First-principles data

- K2ZnCoH6 (space group P-3m1, no. 164): PBEsol+DMFT max. long-lived d moment (PM state) 0.328 μ_B, max. d-shell μ_inst 1.265 μ_B, quasiparticle mass renormalization 1.414
- Pt5PbP (space group P4/mmm): r²SCAN calculated density 17.50 g/cm³, average distance from each atom to its closest neighbor 2.541 Å, a-axis lattice constant 3.975 Å, lattice constant c 7.289 Å, mean distance between the lead site and the 12 closest atoms 2.934 Å
- BaSrYTaO6 (space group I-4, no. 82): r²SCAN formation enthalpy -3.50 eV atom⁻¹
- Zr2WGe6 (space group C222): r²SCAN K0 139 GPa